LiSr3NbO6 [R-3c] / HSE06 / calculated bandgap: 4.96 eV
KInCl3 [R-3] / HSE06 / calculated bandgap: 3.61 eV
InSnSbO6 [P312] / r2SCAN / calculated bandgap: 1.92 eV
La4O4TeSe [P4/mmm] / HSE06 / calculated bandgap: 2.77 eV
Hg2BOF3 [P21/m] / HSE06 / calculated bandgap: 3.94 eV
Pb2(CO3)F2 [Cm] / HSE06 / calculated bandgap: 4.05 eV
CsMgAs [P4/nmm] / G0W0 with spin-orbit coupling / calculated bandgap: 2.21 eV
RbSbCl2F4 [C2/m] / HSE06 / calculated bandgap: 5.11 eV
NaTlSe2 [I41/amd] / HSE06 / calculated bandgap: 1.08 eV
CO2 phase I / HSE06 / calculated bandgap: 8.63 eV
Li2ThN2 [P-3m1] / an optimally tuned hybrid with spin-orbit coupling / calculated bandgap: 3.25 eV
theta-Al2O3 [C2/m] / HSE06 / calculated bandgap: 6.60 eV [expt.: band gap = 7.4 eV (θ)]
AgAlSn2P4 [I-4] / HSE06 / calculated bandgap: 1.25 eV
CsBaAu4 [P6/mmm] / r2SCAN / calculated bandgap: 0.00 eV
LiAgO [Cmme] / HSE06 / calculated bandgap: 2.18 eV
ordered Cs0.5Rb0.5N3 [P4/mcc] / HSE06 / calculated bandgap: 5.55 eV